DFT results

DFT-PBEsol run on CdMnSeTe (R3m), spins alternating (10-10) planes finished: atomic volume = 29 Å3/atom